Simulation summary

[rev-vdW-DF2//r2SCAN+rVV10] W(CO)6 adsorbed on amorphous SiO2 with 4.1 Si-CH3 per nm², coverage 0.69 per nm², intact (remark: not checked against measurements; one small patch, and a learned potential made the glass): adsorption energy (negative if bound) = -0.46 eV